Calculated properties

Crystal	Symmetry	System	Theory	Result
Zr3GeO8	Pmmm	uniaxial [010] strain of +3%	LAK	hole effective mass (harmonic mean over directions) 2.250 mₑ; energy difference ΔE with respect to the unstrained lattice 11.24 meV/atom; uniaxial tensile stress (negative in compression) 9.827 GPa
Zn3Mg2O5	Imm2	-1% equibiaxial strain in (001)	LDA	hole effective mass (harmonic mean over directions) 1.160 mₑ